Computed values

HSE06 hybrid DFT predicts that tetragonal Cs2SnSiTe4 (space group I-42m, tetragonal) has a calculated VBM–CBM gap of 1.25 eV.
r2SCAN meta-GGA predicts that orthorhombic La2FeGaO6 (space group Amm2, orthorhombic) has a highest magnetic moment on any atom of 3.59 μB, a saturation magnetization of 0.00 T and a magnetic energy difference ΔE = E_other − EFM (lowest-energy other order) of -182 meV per magnetic atom.
r2SCAN meta-GGA gives SrPtSi (space group P-6m2) a magnetization M of 0.00 μB/atom.
HSE06 hybrid DFT gives Al2Te5 (space group C2/m) a calculated Eg^dir of 1.85 eV.
PET-OMat, harmonic (on a structure that the potential relaxed and DFT didn't) predicts that orthorhombic K2NbClF6 (space group Fmm2, orthorhombic) has a MLIP-predicted lowest ω_opt(Γ) (< 0 if imaginary) of 41 cm-1, a highest zone-centre mode wavenumber from an ML force field neglecting LO/TO splitting of 584 cm-1, a phonon ω_min over cell-doubling q (ML potential, < 0 if imaginary) of 29 cm-1, a frequency of the most unstable phonon mode with a machine-learned interatomic potential (negative, or 0 if all modes are stable) of 0 cm-1, an upper limit of the phonon spectrum predicted by an ML potential of 602 cm-1 and a ⟨ωph⟩ (ML potential) of 233 cm-1.
r2SCAN meta-GGA predicts that monoclinic NiPt2B (space group C2/m, monoclinic) has a ρ of 15.61 g cm⁻³, a decomposition energy ΔEd (compound minus competing phases) of 57 meV/atom, a cohesive energy (E_coh) of 5.74 eV atom⁻¹ and a N(EF) of 0.48 per eV per atom.
r2SCAN+U gives monoclinic Li4CoO3(O2) (space group C2/m, monoclinic) a highest magnetic moment on any atom of 1.08 μB and a magnetic energy difference ΔE = E_other − EFM (lowest-energy other order) of -5 meV per magnetic atom.
r2SCAN meta-GGA predicts that hexagonal LiAcSi (space group P63/mmc, hexagonal) has a magnetization M of 0.00 μB/atom.
r2SCAN+U+rVV10 predicts that CuNiBr4 (space group Pc) has a magnetic energy difference ΔE = E_other − EFM (lowest-energy other order) of -3 meV per magnetic atom.
r2SCAN meta-GGA gives Cs2Ag2F9 (space group C2/m) a calculated VBM–CBM gap of 1.05 eV.
r2SCAN meta-GGA predicts that Tl2Ho4O9 (space group C2/m) (remark: 4f moments left out) has a magnetization M of 0.00 μB/atom.
r2SCAN+rVV10 predicts that tetragonal TlPaOS2 (space group P4/nmm, tetragonal) has a cell volume per atom of 19.9 Å3/atom.
PET-OMat gives orthorhombic VFeB3 (space group Cmcm, orthorhombic) (temperature: 800) an average linear CTE (300–800 K, MD with a universal MLIP) of 10.0 ppm/°C and an axial CTE anisotropy α_max − α_min (300–800 K, universal MLIP MD) of 1.0 ppm/°C.
HSE06 hybrid DFT predicts that orthorhombic LiAlS2 (space group Pmc21, orthorhombic) has a magnetization M of 0.00 μB/atom.
HSE06 hybrid DFT gives monoclinic Sc3SbTe3 (space group P21/m, monoclinic) a calculated Eg^dir of 0.31 eV.
HSE06 hybrid DFT gives MgCN2 (space group P63/mmc) a calculated Eg^dir of 5.45 eV, a ρ of 2.45 g cm⁻³ and a decomposition energy ΔEd (compound minus competing phases) of -266 meV/atom.
r2SCAN+rVV10 predicts that KNaO (space group Cmcm) has a cell volume per atom of 18.1 Å3/atom.
r2SCAN meta-GGA predicts that cubic TaRhSb (space group F-43m, cubic) has an E_f of -0.29 eV atom⁻¹.
r2SCAN+U predicts that tetragonal RbBa2Cr2F11 (space group I4/mmm, tetragonal) has a highest magnetic moment on any atom of 2.39 μB, a saturation magnetization of 0.00 T and a magnetic energy difference ΔE = E_other − EFM (lowest-energy other order) of -12 meV per magnetic atom.
DFT (PBE) gives orthorhombic NdRu2B2 (space group Fddd, orthorhombic) a ρ of 8.18 g cm⁻³, a decomposition energy ΔEd (compound minus competing phases) of -57 meV/atom and a N(EF) of 0.44 per eV per atom.
r2SCAN+rVV10 predicts that cubic ScMnRh2 (space group Fm-3m, cubic) has an E_f of -0.77 eV atom⁻¹.
r2SCAN+rVV10 gives orthorhombic MgZnS2 (space group Pna21, orthorhombic) a cell volume per atom of 20.9 Å3/atom.
r2SCAN+U gives monoclinic Fe3VO6 (space group C2, monoclinic) a cell volume per atom of 10.9 Å3/atom.
r2SCAN+rVV10 predicts that monoclinic Na2PdP2 (space group P21/c, monoclinic) has a magnetization M of 0.00 μB/atom.